Simulation summary

| compound | space group | system | theory | remark | θ_D from elastic constants [K] |
|---|---|---|---|---|---|
| Ba4SrO5 | I4/m | - | GGA-PBEsol | - | 316.0 |
| MgCdTe2 | P-4m2 | - | GGA-PBEsol | - | 169.0 |
| KHfTe2 | R3m | - | GGA-PBEsol | - | 191.8 |
| La3Rh2CdGa2 | Amm2 | - | LDA | - | 185.7 |
| KHSe | P21/m | - | PBE0 | doubtful: it relaxed to a cell whose proportions differ from the given one's by over 8% | 164.5 |
| vanadium monosulfide | I41md | - | GGA-PBEsol | - | 663.5 |
| MgScAlTe4 | I-4 | - | r²SCAN | - | 167.9 |
| ScV2B6 | P6/mmm | P6/mmm order with 42% unlike pairs | PET-OMat-S (machine-learned potential) | - | 1125 |
| ScHfZr2N4 | P2/m | - | r²SCAN | - | 666.5 |
| TiCo6Al5 | Cmmm | - | GGA-PBEsol | - | 571.4 |
| BiSbTe | Pnma | on the lattice of BiAsTe | r²SCAN | - | 167.7 |
| Cs2AuBi | Cmcm | - | GGA-PBEsol | - | 78.33 |